We ran DFT (r2SCAN) on Cu on Ga's site next to Si on Ga's site in zinc-blende GaAs in F-43m (charge -1, Cs symmetry) and found that its average Si–As bond length (4 bonds of the defect Si, 64-site supercell, single k-point) is 2.399 Å and its net spin magnetic moment is 0 μB.